DFT results

1. Sr2W3O8 [C2/m, No. 12]: r2SCAN volume 13.4 Å³/atom
2. Cd2Zn3Ga3 [R32, No. 155], +2% equibiaxial strain in (0001): PBEsol volume 17.6 Å³/atom
3. LuInSc2Tl4Se8 [C2/m, No. 12]: PBEsol volume 25.9 Å³/atom
4. BeSe2 [Pa-3, No. 205], under 2 GPa: rMS-RPBEl volume 17.0 Å³/atom